* a-SiO<sub>2</sub> with 4.1 F atoms/nm², etch step (*O)3SiF + HF(g) + NH3(g) → (*O)2SiF2 + *OH + NH3(g) (HF breaking the Si-O back bond, with NH3 as the proton's relay), at the Si atom initially bonded to one F (1.56 Å) and three O (1.61, 1.62, 1.64 Å), 1.64 Å bond cleaved, 1.45 nm² surface cell: r2SCAN+rVV10 (remark: this method missed its lab check on barriers; one patch of a glass that a learned potential made; one site of one small amorphous model; the surface is metastable, as it has a lower form) activation barrier (from the adsorbed state) 0.46 eV, transition-state energy (relative to the separated reactants) -0.95 eV, reverse barrier (from the adsorbed products) 1.12 eV, overall barrier (largest rise from any state to a later one, desorption included) 0.84 eV
* Si<sub>3</sub>N<sub>4</sub>(0001) (β phase) covered by NH<sub>2</sub> at 6.0 per nm² and NH at 6.0 per nm², etch step (*N)2(*NH)Si(NH2) + HBr(g) → (*N)2(*NH)SiBr + NH3(g) (HBr replacing NH2), 1.50 nm² supercell: RPBE//r2SCAN+rVV10 (remark: r2SCAN+rVV10 missed its lab check on barriers; a higher saddle may lie on the way; the saddle covers only a later part of the step) activation barrier (from the adsorbed state) 1.94 eV
* m-HfO<sub>2</sub>(-111) carrying 2.3 terminal OH/nm², 2.3 bridging OH/nm² and 2.3 H<sub>2</sub>O/nm², reaction O-H* + Ti(OiPr)4 → O-Ti(OiPr)3* + iPrOH (first ligand exchange), 1.31 nm² supercell: rev-vdW-DF2//r2SCAN+rVV10 (remark: r2SCAN+rVV10 missed its lab check on barriers; a higher saddle may lie on the way) activation barrier (from the adsorbed state) 0.60 eV, transition-state energy (relative to the separated reactants) -1.12 eV, reverse barrier (from the adsorbed products) 0.20 eV
* 2×1-reconstructed Si(001) with unrebonded SB steps, otherwise H-terminated, reaction BH2* + H* → BH* + H2(g) (elimination from an adsorbed fragment; the group's H leaves with the other site's H) at two neighbouring atoms of a step's edge (Si-BH2 and Si-H), 4.73 nm² supercell: HSE06-D3(BJ)//r2SCAN+rVV10 (remark: not checked against measurements; a spin crossing wasn't calculated) activation barrier 2.61 eV